DFT results

compound	symmetry	method	directional harmonic mean hole mass ⟨1/mh*⟩⁻¹ [m_e]	Hill-averaged shear modulus GH [GPa]	polycrystalline Young's modulus (Hill) [GPa]	mixing energy relative to ThGeO4 and ThSiO4 in the I41/amd structure [meV/atom]	Voigt-Reuss-Hill Poisson ratio ν_VRH	polycrystalline longitudinal sound velocity [km/s]
tetragonal Th2SiGeO8	I-4m2	DFT-r2SCAN	1.430	57.52	155.3	4.719	0.350	6.019